Sm(0001) [P6_3/mmc] on top of YBO3(100) [Cmcm]
functional: r2SCAN+rVV10
shortest nearest-neighbor distance across the interface: 2.33 angstrom
interface dipole potential: 1.20 eV

PrCd(110) [Pm-3m] on top of KNdTe2(10-14) [R-3m]
functional: r2SCAN+rVV10
shortest nearest-neighbor distance across the interface: 3.19 angstrom
interface dipole potential: 0.0754 eV

C2/m Ni3Sn4(100) on C2/c Bi2Se3O10(110)
functional: r2SCAN+rVV10
shortest nearest-neighbor distance across the interface: 1.96 angstrom
interface dipole potential: -0.362 eV

Al(111) [Fm-3m] on top of MgF2(100) [P4_2/mnm]
functional: r2SCAN+rVV10
shortest nearest-neighbor distance across the interface: 2.19 angstrom
interface dipole potential: -0.00250 eV

Ni3S2(01-12) [R32] on top of KCuO2(010) [Cmcm], fit 3
functional: r2SCAN+rVV10
shortest nearest-neighbor distance across the interface: 1.80 angstrom
interface dipole potential: 2.85 eV

Ni(110) [Fm-3m] on top of CdS(110) [F-43m]
functional: r2SCAN+rVV10
shortest nearest-neighbor distance across the interface: 2.23 angstrom
interface dipole potential: -0.0276 eV

Nb(110) [Im-3m] on top of Cu2ZnSiS4(010) [Pmn2_1]
functional: r2SCAN+rVV10
shortest nearest-neighbor distance across the interface: 2.41 angstrom
interface dipole potential: 0.0813 eV

Ag(111) [Fm-3m] on top of Ca4As2O(001) [I4/mmm], fit 2
functional: r2SCAN+rVV10
shortest nearest-neighbor distance across the interface: 2.77 angstrom
interface dipole potential: 1.96 eV

Ag(100) [Fm-3m] on top of LaP(100) [Fm-3m], fit 2
functional: r2SCAN+rVV10
shortest nearest-neighbor distance across the interface: 2.96 angstrom
interface dipole potential: 0.964 eV

BaTiO3(100) [Amm2] on top of ZnTe(100) [F-43m]
functional: r2SCAN+rVV10
shortest nearest-neighbor distance across the interface: 3.24 angstrom

Pnma PtSi(100) on F-43m BeS(111)A, fit 2
functional: r2SCAN+rVV10
shortest nearest-neighbor distance across the interface: 2.17 angstrom
interface dipole potential: 1.10 eV

Pnma TiSi(001) on I-42d ZnSnSb2(101)
functional: r2SCAN+rVV10
shortest nearest-neighbor distance across the interface: 2.54 angstrom
interface dipole potential: -0.506 eV

NiGe(101) [Pnma] on top of TlInSe2(100) [I4/mcm]
functional: r2SCAN+rVV10
shortest nearest-neighbor distance across the interface: 2.32 angstrom
interface dipole potential: -0.0178 eV

Ag2O(100) [Pn-3m] on top of SiO2(001) [I-42d]
functional: r2SCAN+rVV10
shortest nearest-neighbor distance across the interface: 1.65 angstrom
interface dipole potential: -2.62 eV

In(001) [I4/mmm] on top of AlP(110) [F-43m]
functional: r2SCAN+rVV10
shortest nearest-neighbor distance across the interface: 2.62 angstrom
interface dipole potential: -0.851 eV

PrHg(100) [Pm-3m] on top of SrZrO3(100) [Pm-3m]
functional: r2SCAN+rVV10
shortest nearest-neighbor distance across the interface: 2.45 angstrom
interface dipole potential: 1.57 eV